Computed values

B2GP-PLYP-D3(BJ)//ωB97X-D3(BJ) gives the gas-phase ion-pair formation e⁻ + TeH(iPr) → Te(iPr)⁺ + H⁻ + e⁻ (remark: not checked against measurements) a thermochemical threshold energy at 0 K of 10.15 eV.
PBE0-D3(BJ)//ωB97X-D3(BJ) gives the gas-phase DEA channel GeH3(SH) + e⁻ → GeH3⁻ + SH (remark: not checked against measurements) a thermochemical threshold energy at 0 K of 1.70 eV.